DFT results

Q: What does PBEsol give for AlBN2 (R3m, rhombohedral) (external pressure of 3 GPa)?
A: The volume is 8.1 Å³ per atom.

Q: What does HSE06 give for chalcopyrite CdSnP2 (I-42d) (+6.75% shear strain between [001] and [100]) (remark: without LO-TO splitting)?
A: The highest zone-center phonon frequency is 355 cm⁻¹.

Q: What does DSH give for Cd2Cl4I2Mn (C2/m, monoclinic)?
A: The largest spin moment on one atom is 4.671 μB.

Task: estimate the HSEsol result for B6P (R-3m, rhombohedral) (external pressure of 10 GPa).
Answer: calculated smallest direct gap 3.423 eV